Simulation summary

* Ba7Zn2In4Sn6Br2 [#166]: r2SCAN+rVV10 formation energy per atom -0.93 eV per atom